DFT results

With r²SCAN+rVV10, we obtain for CdRb₂Cl₂F₂ [I4/mmm] an rms thermal displacement of F atoms parallel to c at 298 K of 0.155 angstrom and an rms displacement of F perpendicular to c at 298 K of 0.135 angstrom. Calculations on ZnSrAsF [P4/nmm] with DFT-r2SCAN yield an rms thermal displacement of Sr atoms parallel to c at 298 K of 0.100 angstrom, an rms displacement of Sr perpendicular to c at 298 K of 0.092 angstrom, an rms thermal displacement of Zn atoms parallel to c at 298 K of 0.114 angstrom, an rms displacement of Zn perpendicular to c at 298 K of 0.103 angstrom, an rms thermal displacement of As atoms parallel to c at 298 K of 0.095 angstrom and an rms displacement of As perpendicular to c at 298 K of 0.090 angstrom. With r²SCAN+U, we obtain for VTaO₄ [P2/c] an rms displacement of O along the a axis at 298 K of 0.072 angstrom, an rms vibrational amplitude of O in the b direction at 298 K of 0.071 angstrom and an rms thermal displacement of O atoms parallel to c at 298 K of 0.069 angstrom. Calculations on silver hexachlororhenate [R3̄] with r²SCAN+rVV10 yield an rms thermal displacement of Ag atoms parallel to c at 298 K of 0.436 angstrom, an rms displacement of Ag perpendicular to c at 298 K of 0.171 angstrom, an rms thermal displacement of Re atoms parallel to c at 298 K of 0.132 angstrom, an rms displacement of Re perpendicular to c at 298 K of 0.124 angstrom, an rms thermal displacement of Cl atoms parallel to c at 298 K of 0.170 angstrom and an rms displacement of Cl perpendicular to c at 298 K of 0.154 angstrom. Calculations on CuDyBaTe₃ [Cmcm] with r²SCAN+rVV10 yield an rms displacement of Cu along the a axis at 298 K of 0.148 angstrom, an rms vibrational amplitude of Cu in the b direction at 298 K of 0.133 angstrom, an rms thermal displacement of Cu atoms parallel to c at 298 K of 0.138 angstrom, an rms displacement of Te along the a axis at 298 K of 0.098 angstrom, an rms vibrational amplitude of Te in the b direction at 298 K of 0.105 angstrom and an rms thermal displacement of Te atoms parallel to c at 298 K of 0.105 angstrom. With DFT-r2SCAN, we obtain for HgCu₂GeSe₃S [Cm] an rms displacement of S along the a axis at 298 K of 0.105 angstrom, an rms vibrational amplitude of S in the b direction at 298 K of 0.105 angstrom and an rms thermal displacement of S atoms parallel to c at 298 K of 0.101 angstrom. With r²SCAN+U, we obtain for NiIrSbO6 [P42nm] an rms thermal displacement of O atoms parallel to c at 298 K of 0.061 angstrom and an rms displacement of O perpendicular to c at 298 K of 0.074 angstrom. Calculations on FeKCl₃ [Pnma] with r²SCAN+U yield an rms displacement of Cl along the a axis at 298 K of 0.133 angstrom, an rms vibrational amplitude of Cl in the b direction at 298 K of 0.125 angstrom and an rms thermal displacement of Cl atoms parallel to c at 298 K of 0.126 angstrom. With r²SCAN+U, we obtain for CoLaB₃O₇ [Cmme] an rms displacement of B along the a axis at 298 K of 0.061 angstrom, an rms vibrational amplitude of B in the b direction at 298 K of 0.058 angstrom, an rms thermal displacement of B atoms parallel to c at 298 K of 0.059 angstrom, an rms displacement of O along the a axis at 298 K of 0.070 angstrom, an rms vibrational amplitude of O in the b direction at 298 K of 0.062 angstrom and an rms thermal displacement of O atoms parallel to c at 298 K of 0.061 angstrom. With DFT-r2SCAN, we obtain for NaKS₂O₇ [P1̄] an rms displacement of K along the a axis at 298 K of 0.192 angstrom, an rms vibrational amplitude of K in the b direction at 298 K of 0.148 angstrom, an rms thermal displacement of K atoms parallel to c at 298 K of 0.150 angstrom, an rms displacement of Na along the a axis at 298 K of 0.124 angstrom, an rms vibrational amplitude of Na in the b direction at 298 K of 0.208 angstrom and an rms thermal displacement of Na atoms parallel to c at 298 K of 0.147 angstrom. Calculations on Ca2Ag3TaO6 [C2/m] with DFT-r2SCAN yield an rms displacement of Ta along the a axis at 298 K of 0.068 angstrom, an rms vibrational amplitude of Ta in the b direction at 298 K of 0.070 angstrom, an rms thermal displacement of Ta atoms parallel to c at 298 K of 0.073 angstrom, an rms displacement of O along the a axis at 298 K of 0.092 angstrom, an rms vibrational amplitude of O in the b direction at 298 K of 0.092 angstrom and an rms thermal displacement of O atoms parallel to c at 298 K of 0.083 angstrom. Calculations on magnesium hydrogen selenite [P2₁/c] with DFT-r2SCAN yield an rms displacement of Se along the a axis at 298 K of 0.099 angstrom, an rms vibrational amplitude of Se in the b direction at 298 K of 0.109 angstrom, an rms thermal displacement of Se atoms parallel to c at 298 K of 0.100 angstrom, an rms displacement of O along the a axis at 298 K of 0.119 angstrom, an rms vibrational amplitude of O in the b direction at 298 K of 0.129 angstrom and an rms thermal displacement of O atoms parallel to c at 298 K of 0.124 angstrom. Calculations on monoclinic GaAlO3 [C2/m] with DFT-r2SCAN yield an rms displacement of Ga along the a axis at 298 K of 0.063 angstrom, an rms vibrational amplitude of Ga in the b direction at 298 K of 0.058 angstrom, an rms thermal displacement of Ga atoms parallel to c at 298 K of 0.057 angstrom, an rms displacement of Al along the a axis at 298 K of 0.060 angstrom, an rms vibrational amplitude of Al in the b direction at 298 K of 0.059 angstrom and an rms thermal displacement of Al atoms parallel to c at 298 K of 0.064 angstrom. With DFT-r2SCAN, we obtain for monazite-type bismuth(III) phosphate an rms displacement of O along the a axis at 298 K of 0.093 angstrom, an rms vibrational amplitude of O in the b direction at 298 K of 0.097 angstrom and an rms thermal displacement of O atoms parallel to c at 298 K of 0.096 angstrom. With DFT-r2SCAN, we obtain for Y₄CeN₅ [I4/m] an rms thermal displacement of Ce atoms parallel to c at 298 K of 0.057 angstrom, an rms displacement of Ce perpendicular to c at 298 K of 0.057 angstrom, an rms thermal displacement of Y atoms parallel to c at 298 K of 0.060 angstrom, an rms displacement of Y perpendicular to c at 298 K of 0.060 angstrom, an rms thermal displacement of N atoms parallel to c at 298 K of 0.073 angstrom and an rms displacement of N perpendicular to c at 298 K of 0.073 angstrom. With r²SCAN+rVV10, we obtain for rhombohedral Sb2Se3 [R-3m] an rms thermal displacement of Sb atoms parallel to c at 298 K of 0.152 angstrom, an rms displacement of Sb perpendicular to c at 298 K of 0.114 angstrom, an rms thermal displacement of Se atoms parallel to c at 298 K of 0.116 angstrom and an rms displacement of Se perpendicular to c at 298 K of 0.112 angstrom.